Calculated properties

Crystal	Symmetry	Method	Formation energy per atom [eV atom⁻¹]
InB₄AsSb₄	R3m, no. 160	AM05	0.33